DFT results

Formula  Case  Functional  Remark  Result
α-quartz SiO<sub>2</sub>(0001) surface with 9.7 geminal OH groups per nm²  etch step (*O)SiF3 + H(g) → *O• + SiHF3(g) (H• breaking the last Si-O back bond, from the Si side; once the site has reacted with 1 HF), simulation cell of 1.44 nm²  transition-state theory on HSE06-D3(BJ)//r2SCAN+rVV10 with a ωB97M-V cluster correction  r2SCAN+rVV10 missed its lab check on barriers; a lower path may exist; semilocal DFT tends to lower or remove radicals' barriers; the products lie above the transition state  log10 of the rate of passage through the TS in s⁻¹ per free site from the gas-phase reactant at 1 Torr and 25 °C -29.1; log10 of the rate of passage through the TS in s⁻¹ per free site from the gas-phase reactant at 1 Torr and 250 °C -14.5; log10 of the rate of passage through the TS in s⁻¹ per free site from the gas-phase reactant at 1 Torr and 600 °C -6.7
H-terminated Ge(100)-(2×1) with one H per dimer atom  reaction Ge-H* + Si2Cl6 → Ge-Si(SiCl3)Cl2* + HCl (ligand exchange on a hydrogen-ended surface; SiCl3 = trichlorosilyl), A = 1.28 nm² per surface cell  transition-state theory on ωB97M-V//r2SCAN+rVV10  not checked against measurements  log rate (base 10, s⁻¹ per free site) with the gas at 1 Torr as the initial state, at 100 °C -16.5; log rate (base 10, s⁻¹ per free site) with the gas at 1 Torr as the initial state, at 200 °C -12.8; log rate (base 10, s⁻¹ per free site) with the gas at 1 Torr as the initial state, at 300 °C -10.4; log rate (base 10, s⁻¹ per free site) with the gas at 1 Torr as the initial state, at 400 °C -8.6; log10 of the rate constant in s⁻¹ from the adsorbed state at 100 °C -12.0; log10 of the rate constant in s⁻¹ from the adsorbed state at 200 °C -6.6